First-principles data

With DD-PBE0 on HSE06 geometries, we obtain for ruthenium substituting for titanium in rutile TiO2 (charge +2, spin 1, about C2 symmetry, nucleus: Ti with 6 O at 1.89 to 2.13 Å, 3.66 Å from the atom with the most spin, mean of 2 alike) (remark: hardly checked against measurements for such a metal) a ⁴⁷Ti Fermi contact term a_iso of -1.33 MHz and an A_dip(⁴⁷Ti) (A∥ = A_iso + 2A_dip) of -0.25 MHz.
With DD-PBE0 on HSE06 geometries, we obtain for the complex formed by lanthanum substituting for zirconium and titanium substituting for zirconium in m-ZrO2 (charge -2, spin 1/2, about C1 symmetry, nucleus: Ti with 7 O at 1.92 to 2.66 Å, part of the defect and with the most spin) (remark: transition-metal guests' couplings missed their lab check; much of the isotropic part may be the PAW potential's error; the orbital term is left out, and may be large) a ⁴⁷Ti Fermi contact term a_iso of 43.3 MHz.
With r2SCAN on HSE06 geometries, we obtain for Ti on Al's site next to Zr on Al's site in wurtzite AlN (P63mc) (charge -1, spin 1/2, about Cs symmetry, nucleus: Ti with 4 N at 2.01 to 2.09 Å, part of the defect, 2.66 Å from the atom with the most spin) (remark: transition-metal guests' couplings missed their lab check; the ground state is unsure; in a test radical the isotropic part was over 25% off the all-electron value) a ⁴⁷Ti Fermi contact term a_iso of -3.32 MHz and an A_dip(⁴⁷Ti) (A∥ = A_iso + 2A_dip) of -5.96 MHz.
Calculations on titanium substituting for hafnium in zircon-type HfSiO4 (charge -1, spin 1/2, about D2d symmetry, nucleus: Ti with 8 O at 2.12 to 2.27 Å, part of the defect and with the most spin) with PBEsol on HSE06 geometries (remark: transition-metal guests' couplings missed their lab check; much of the isotropic part may be the PAW potential's error; the orbital term is left out, and may be large) yield a ⁴⁷Ti Fermi contact term a_iso of 38.4 MHz.
Calculations on rhodium substituting for titanium in tetragonal SrTiO3 (I4/mcm) (charge +1, spin 1, about C1 symmetry, nucleus: Ti with 6 O at 1.85 to 2.14 Å, 3.99 Å from the atom with the most spin, mean of 2 alike) with PBEsol on HSE06 geometries (remark: hardly checked against measurements for such a metal; some of the distortion may be the host's own) yield a ⁴⁷Ti Fermi contact term a_iso of 0.45 MHz and an A_dip(⁴⁷Ti) (A∥ = A_iso + 2A_dip) of -0.04 MHz.